Computed values

HSE06 gives PtIn2 [I4/mcm] an E_f of -0.53 eV atom⁻¹. MS2 predicts that BrCaCsI3Rb [Imm2] (cell parameters taken from CsRbCaClI3) has a computed band gap E_g of 4.66 eV. vdW-DF-C09 gives Cu2Rh [P-3m1] a minimum optical phonon frequency ω_min at the Γ point (imaginary modes negative) of 96.48 cm^-1. r2SCAN gives Co4HfSi4Ta [Cmmm] a ρ(300 K) of 13.9 micro-ohm cm.